Compound & Space group & Functional & Remark & Result \\
\hline
AgI(110) with a CaO(100) overlayer, lattice match 2 & - & r²SCAN+rVV10 & - & work of separation 0.365 J/m²; shortest distance across 2.21 Å; interface dipole -1.52 eV \\
YB$_{4}$(100)/SrZnF$_{4}$(112) Schottky contact & - & r²SCAN+rVV10 with HSE06 band edges & this method failed a lab check: a barrier's change between two metals on one substrate & electron barrier 1.46 eV; hole barrier 6.20 eV \\
ML MoSSe (S side down)/Nb$_{2}$CS$_{2}$ interface & - & r²SCAN+rVV10 & - & unrelaxed work of separation 0.364 J/m²; spacing 3.08 Å; work function of the contact 5.78 eV; change of vacuum level on adding the sheet -0.933 eV \\
P63/mmc Ti(10-10) on Cmcm SnSe(010) & - & r²SCAN+rVV10 & - & shortest distance across 2.58 Å; interface dipole 0.119 eV \\
F-43m BP(111)A on Pbam Ca2SnO4(010), fit 2 & - & r²SCAN+rVV10 with HSE06 band edges & - & valence offset (film less substrate) 2.23 eV; conduction offset (film less substrate) -0.297 eV \\
KI(100) with a TiTe$_{2}$(0001) overlayer & - & r²SCAN+rVV10 & this method failed a lab check: work of separation & work of separation 0.209 J/m² \\
CdTe(110) with a SrGa$_{4}$O$_{7}$(001) overlayer & - & r²SCAN+rVV10 & - & work of separation 0.769 J/m²; shortest distance across 2.17 Å; interface dipole 0.837 eV \\
LaOBr/HfS$_{3}$ vdW heterojunction & - & r²SCAN+rVV10 with HSE06 band edges & - & electron barrier from the lower sheet into the upper 2.27 eV \\
Cu$_{3}$VS$_{4}$(110)/Si(110) interface, lattice match 2 & - & r²SCAN+rVV10 with HSE06 band edges & - & valence offset (film less substrate) -0.812 eV; conduction offset (film less substrate) 0.0738 eV \\
strontium zinc niobate (Sr$_{3}$ZnNb$_{2}$O$_{9}$) & P$\bar{3}$m1, trigonal & DFT-r2SCAN & - & formation energy -3.00 eV per atom \\
GaAsO$_{4}$(01$\bar{1}$2) with a Mo$_{5}$Si$_{3}$(110) overlayer & - & r²SCAN+rVV10 & - & shortest distance across 1.87 Å \\
cubic C(110) with a FeAl$_{6}$(100) overlayer & - & r²SCAN+rVV10 & - & shortest distance across 1.99 Å \\